First-principles data

Within harmonic transition-state theory on RPBE//rev-vdW-DF2, CH2CH* + O* → C2H2* + OH* on Co(0001) is found to have a log10 of the forward rate constant in s⁻¹ at 200 °C, per site at unit coverages of 4.1, a log10 of the forward rate constant in s⁻¹ at 300 °C, per site at unit coverages of 5.7, a log10 of the forward rate constant in s⁻¹ at 400 °C, per site at unit coverages of 6.8 and a base-10 logarithm of the per-site reverse rate constant in s⁻¹ at 300 °C and unit coverages of 2.1.
Within ωB97M-V/SMD//B3LYP-D4, the fifth transition state in the aqueous cleavage of the Si-N bond of Si(NH2)2F-NH2 (a cluster model of silicon nitride) by H3PO4 (3 further explicit waters, etchant at 1 mol/L, associative path; at this point: 3 H transfers) is found to have a Wiberg bond order between the central Si and the leaving N of 0.47, an IAO partial charge of the central Si of 1.83 e and a charge of the departing N atom in the intrinsic atomic orbital basis of -0.76 e.
Within r2SCAN meta-GGA, rock-salt hafnium nitride (remark: not checked against measurements) is found to have a total Fermi surface area, summed over both spins of 46.4 Å⁻², a vF (Fermi-surface average) of 11.7 ×10⁵ m/s and a density of states at the Fermi level of 0.297 states/(eV atom).
Within transition-state theory on optB88-vdW//r²SCAN+rVV10, methoxo(methyl)bis(methylcyclopentadienyl)hafnium adsorbed on a full inhibitor layer of butylphosphonic acid (bound by BuPO3H2 → PC4H10O3* + ½ H2; 5.4 per nm²), less one molecule per cell, on clean Cu(111) surface (1.48 nm² cell, gas at 10 Pa) (remark: not checked against measurements; the reference layer relaxed to a lower form; with estimated vibrations) is found to have a log₁₀ of the equilibrium fractional surface coverage of the undissociated molecule at 250 °C, reactions excluded of -7.9.
Within r²SCAN+rVV10//rev-vdW-DF2, the reaction Al(C2H5)(MeCp)* → Al(C2H5)* + (MeCp)* on Al/Sc-terminated Al3Sc(111) (remark: this method puts whole depositions too far uphill) is found to have a reaction energy relative to isolated adsorbed species, without coadsorbate interactions of -0.89 eV.
Within r2SCAN meta-GGA, the H_i–Ca_Ga complex in gallium nitride (charge 0, Cs symmetry, atom: the defect's H, with 1 N as neighbours) is found to have a H···A distance (A = nearest acceptor faced by N–H, here N) of 2.17 Å, a donor–acceptor distance d(N···N) for the closest acceptor faced by N–H of 2.84 Å and a ∠N–H···N (nearest acceptor faced by N–H) of 121 deg.
An O atom (bonded to 2 In and 2 Zn; 2.97 Å from the defect) at an O vacancy (charge +2; the missing O was bonded to 3 In; nearest metals In at 2.3 Å, In at 2.6 Å, In at 2.6 Å, Zn at 2.9 Å and In at 2.9 Å) in amorphous In-Ga-Zn oxide (In:Ga:Zn = 5:1:3) was studied in r2SCAN meta-GGA (remark: such values missed their lab check; a learned potential made the glass; the sign means little, as η is near 1), where its NQCC C_Q for ¹⁷O equals -1.72 MHz and its quadrupolar asymmetry parameter ηQ equals 0.97.
Within optB88-vdW//rev-vdW-DF2, the reaction MoCp(CO)2(NO)* → MoCp(CO)2* + NO* on Mo(110) precovered with 1.7 (Cp) per nm² (1.75 nm² cell) (remark: the same calculation in rev-vdW-DF2 missed its lab check on clean surfaces' barriers; the barrier may be too high, as the path starts above the reactants' lowest state; the clean surface's value is doubtful) is found to have a ΔEa,app (covered − clean), with gas-phase reference states of -0.02 eV.
Within DFT (PBEsol), a 3-atom Mo cluster on bare Si(100), with buckled dimers (p(2×2)) (lowest form found, unreacted with the surface) (remark: the same calculation in r2SCAN+rVV10 missed its lab check; may include a change of the surface itself; an atom lies within the surface; rests on an intact structure that is metastable against reacting with the surface) is found to have a binding energy per atom relative to isolated adatoms (positive = bound) of 0.13 eV, an adatom detachment energy (one atom, final state an isolated adatom) of 0.58 eV, a formation energy per atom relative to the bulk metal of 1.38 eV and an average energy per atom needed to remove all atoms of the cluster from the surface to vacuum as free atoms of 5.74 eV.
The etch step (*N)3Si(NH2) + H2O(g) → (*N)3Si(OH) + NH3(g) (H2O replacing NH2) on amorphous Si3N4 with NH2 and NH surface densities of 4.3 and 4.3 nm⁻² (at the Si that starts bonded to N at 1.73, N at 1.73, N at 1.79 and N at 1.79 Å, whose 1.73 Å bond breaks, 1.16 nm² cell) was studied in r²SCAN+rVV10 (remark: its edge-sharing tetrahedra may be unusually reactive; one patch of a glass that a learned potential made; one site of one small amorphous model; the surface is metastable, as it has a lower form), where its calculated gap between the highest occupied and lowest unoccupied levels of the thin slab, surface states included, after the step and loss of any gaseous product equals 3.80 eV.
Within r²SCAN+rVV10, wurtzite Al0.75Sc0.25N with charge-compensating vacancies on 4.17% of cation sites and 4.17% of N sites (stress-free, one quasi-random Al34Sc12N46 cell) is found to have an average Born effective charge of Al perpendicular to the c axis of 2.58 e, a mean Z*∥(Al), parallel to c of 2.65 e, an average Born effective charge of Sc perpendicular to the c axis of 3.00 e, a mean Z*∥(Sc), parallel to c of 3.30 e, an average Born effective charge of N perpendicular to the c axis of -2.69 e and a mean Z*∥(N), parallel to c of -2.82 e.
a neutral Sb atom interacting with a neutral Pt atom in vacuum (lowest electronic state found, relative to the separate atoms) was studied in scalar-relativistic PBE0 (remark: not checked against measurements; lacks spin-orbit coupling, which matters here), where its two-body interaction energy at 2 Å separation equals -0.863 eV and its two-body interaction energy at 2.2 Å separation equals -2.730 eV.
ZrCl4 adsorbed on bare bixbyite-structured Y2O3(111) (coverage 0.52 per nm², intact) was studied in r²SCAN+rVV10, where its surface deformation energy equals 1.82 eV, its energy cost of distorting the adsorbate from its free geometry to its adsorbed geometry equals 2.45 eV, its interaction energy between the deformed adsorbate and the deformed surface equals -8.18 eV, its non-local dispersion part of the adsorption energy equals -0.51 eV, its change in vibrational zero-point energy (ZPE) due to adsorption equals 0.02 eV and its top harmonic vibrational wavenumber of the adsorbate equals 713 1/cm.
An O atom (of a hydroxyl; neighbours Zn at 1.94 Å (which has 4 O), In at 2.06 Å (5 O); H at 0.979 Å; 0.98 Å from the defect) at interstitial H (charge +1; as a hydroxyl; nearest metals Zn at 2.5 Å, Zn at 2.5 Å, Zn at 2.5 Å, In at 2.6 Å and In at 2.7 Å) in amorphous In-Ga-Zn oxide (In:Ga:Zn = 2:1:2) was studied in HSE06 on r²SCAN geometries (remark: such values missed their lab check; a learned potential made the glass; the structure isn't a minimum in HSE06; the sign means little, as η is near 1), where its NQCC C_Q for ¹⁷O equals 5.64 MHz and its quadrupolar asymmetry parameter ηQ equals 0.91.
The reaction NH2* + aniline → NHPh* + NH3 (surface group's replacement) on amorphous Si2N2O with 1.7 NH2, 3.4 OH and 3.4 NH per nm² (1.18 nm² cell) was studied in HSE06-D3(BJ)//r²SCAN+rVV10 (remark: not checked against measurements; its edge-sharing tetrahedra may be unusually reactive; one patch of a glass that a learned potential made), where its overall reaction energy ΔE (isolated reactants → isolated products) equals -0.29 eV, its ΔE (separated reactants → adsorbed products, before desorption) equals -0.70 eV and its energy of desorption of the volatile reaction product equals 0.41 eV.
Within r²SCAN-D4//PBE0-D3(BJ), the gas-phase reaction AlCl3 → AlCl2 + Cl (remark: not checked against measurements) is found to have a reaction enthalpy at 298 K of 473.1 kJ mol⁻¹.
EtSH adsorbed on fluorinated wurtzite ZnO(10-10), with 11.9 F per nm² (coverage 0.75 per nm², intact) was studied in ωB97M-V//r²SCAN+rVV10 (remark: not checked against measurements; the surface is metastable, as it has a lower form; a bond of the surface opens), where its adsorption energy, negative when adsorption is favourable equals -1.10 eV.
Within scalar-relativistic LDA, a neutral Re atom interacting with a neutral Au atom in vacuum (lowest electronic state found, head-on collision, by centre-of-mass energy) (remark: not checked against measurements) is found to have a turning-point distance for a collision energy of 1000 eV of 0.776 Å and a turning-point distance for a collision energy of 3000 eV of 0.587 Å.
Within RPBE//rev-vdW-DF2, the reaction Hhfac* → hfac* + H* on Ir(111) (Hhfac: hexafluoroacetylacetone (enol), hfac: hexafluoroacetylacetonate) is found to have a transition-state energy relative to the gas-phase reactant of 0.98 eV.
Within HSE06 on r²SCAN geometries, GaAs:Ge (F-43m, N_Ge = 8.1×10²⁰ cm⁻³, 3.7% of Ga sites) (periodic array of neutral dopants, at the undoped r2SCAN lattice, no spin-orbit coupling) (remark: this method missed its lab check) is found to have a calculated shift in band-gap energy when the undoped host is given as many electrons, balanced by a uniform positive background charge of -0.040 eV, an absorption-edge upshift ΔE (undoped host + jellium, same electron concentration n) of 0.783 eV, an optical mass m_opt with the donors replaced by host atoms and jellium at the same free-electron count of 0.202 m_0 and a bare plasma energy of the jellium-doped host at the same electron density of 2.36 eV.
The Fe_Ti defect in anatase titanium dioxide (charge +1, spin 3/2, about D2d symmetry) was studied in DD-PBE0 on HSE06 geometries (remark: a lower, rearranged state exists), where its net unpaired spin on all iron atoms combined equals 2.65 electrons, its net unpaired spin on all oxygen atoms combined equals 0.31 electrons and its net unpaired spin on all titanium atoms combined equals 0.04 electrons.
The reaction Al-O + NH3 → Al-NH2 + H-O of one molecule with one Al-O bond in amorphous Zr2Al2O7 (at one 1.83 Å bond picked for a low transition state, with the attacked Al bonded to 5 O, and the leaving O to 2 Al and 1 Zr at angles of 111° and 127° to the bond) was studied in PBE0-D3(BJ) on r²SCAN+rVV10 geometries (remark: barely checked against measurements; a learned potential made the glass; other bonds change too; probably about 0.2 eV too low, to judge by coupled cluster on molecules; the search is unsure in glasses with a metal; the attacked bond doesn't fully break), where its energy of the activated complex relative to the free gas and the bare glass equals 0.86 eV and its reaction barrier measured from the molecule's most stable state beside the bond equals 1.29 eV.
Within HISS, a substitutional fluorine impurity (F_O) in low-density (5.24 g cm⁻³) amorphous InGaZnO4 (at an O site originally bonded to Ga at 1.80 Å, Ga at 1.87 Å, Zn at 1.95 Å) (remark: a learned potential made the glass; not checked against measurements; one site in one model; the ion has left its site, so it's more like an interstitial near a neutral vacancy) is found to have a (+/−) defect level below the bottom of the conduction band of -0.23 eV.
Within r²SCAN+rVV10, wurtzite AlN with Li on 12.5% of the cation sites and V on 12.5% of the cation sites (stress-free, one quasi-random Al36Li6V6N48 cell) (remark: not checked against measurements) is found to have an a-axis lattice parameter of 3.141 Å and a unit-cell edge c of 4.947 Å.
Within scalar-relativistic r²SCAN, a neutral Tc atom interacting with a neutral Lu atom in vacuum (lowest electronic state found, positive if the Lu end is positive) is found to have a dipole moment at R = 0.35 Å of -0.96 D, a dipole moment at R = 0.4 Å of -0.26 D, a dipole moment at R = 0.45 Å of -5.67 D, a dipole moment at R = 0.5 Å of -2.45 D, a dipole moment at R = 0.6 Å of -0.22 D and a dipole moment at R = 0.7 Å of 0.21 D.
Within rev-vdW-DF2, Al/Rh-terminated RhAl(110): Al(Me-amd)(CH3)* -> Al(CH3)* + Me-amd* (Me-amd: N,N'-dimethylacetamidinate) is found to have an Al-N bond length in the transition state (breaking bond) of 2.85 Å, an absolute value of the transition-state imaginary frequency, frozen slab of 52 1/cm, a q_Bader(ads) at the TS of 0.17 e and a zero-point vibrational energy correction to the forward reaction barrier of 0.00 eV.
Within r²SCAN+rVV10, a Pca2_1 Hf0.5Zr0.5O2 (001) slab in vacuum (6 cation layers) (polar axis c, Hf and Zr in alternate planes, with 2 × (O replaced by NH) on each face per 26 Å² cell, faces named by its polarization as cut) (remark: not checked against measurements; the film left that phase as it relaxed, and what it became depends on the search) is found to have a mean cation–N bond length for 4-coordinate N on the negatively polarized surface of 2.19 Å, a mean Bader charge on N atoms coordinated to 4 cations on the negatively poled surface of -1.71 e, a mean distance from NH2 to its 2 neighboring cations at the surface with negative polarization charge of 2.34 Å, an average net Bader charge of 2-fold cation-coordinated NH2 at the negative polar surface of -0.68 e, a mean cation–O bond length for 2-coordinate O on the negatively polarized surface of 2.02 Å and a mean Bader charge on O atoms coordinated to 2 cations on the negatively poled surface of -1.29 e.
Ti(cyclo[CCHCHCHCHCH]) adsorbed on N/Ti-terminated TiN(100) was studied in rev-vdW-DF2, where its q_ads (Bader) equals 0.03 e, its adsorbate-induced work function change, one adsorbate per 1.07 nm² equals 0.22 eV and its top harmonic vibrational frequency of the adsorbed species equals 3114 1/cm.
Within HISS, the V_Ge defect in germanium (net spin 1 μB at charge -1 and 2 μB at charge -2, in a metastable form at charge -1) (remark: the spin is unsure) is found to have a mass-weighted lattice relaxation ΔQ between the -1 and -2 charge states of 2.91 amu^½ Å and a largest atomic displacement between the -1 and -2 charge states of 0.27 Å.
Within ωB97M-V//ωB97X-D3(BJ), gaseous GaMe(StBu) (name: (tert-butanethiolato)(methyl)gallium) (remark: not checked against measurements) is found to have an IP_ad of 6.05 eV.
The band of the bend of OH bonded to two Hf (the 4th highest in wavenumber of 4 such; one mode per cell) at the reacting site after the step O-H* + WF6 → O-WF5* + HF on HfO2(-111) (monoclinic, hydroxylated, terminal OH 2.3/nm², bridging OH 2.3/nm²) (1.3 nm² cell) was studied in DFT (PBEsol) (remark: not checked against measurements; the product may have lower forms), where its IIR per cell (E ⊥ surface) equals 2.4 km/mol.
the reaction Co(tmeda)Cl2* + SiI3* → Co(tmeda)Cl* + SiClI3* on Co/Si-terminated CoSi(100) (tmeda: tetramethylethylenediamine) was studied in rev-vdW-DF2 (remark: close to its periodic image, so may depend on the cell's size; the barrier may be too low, as DFT didn't follow the whole path; the barrier may be far too high, as the path may not begin at the reactant's lowest pose), where its Co-Cl bond length in the transition state (breaking bond) equals 2.90 Å, its Cl-Si bond length in the transition state (forming bond) equals 3.00 Å, its absolute value of the transition-state imaginary frequency, frozen slab equals 46 1/cm, its q_Bader(ads) at the TS equals -0.55 e and its zero-point vibrational energy correction to the forward reaction barrier equals -0.02 eV.